DFT-PBE gives TmNi9Si2 (I41/amd) a formation energy from the elements of -0.48 eV per atom.

DFT-PBE gives IrCu2Ti (F-43m) a N(E) within ~0.2 eV of E_F of 0.667 states/eV per atom and a mean magnitude of the group velocity on the Fermi surface of 3.793 10⁵ m/s.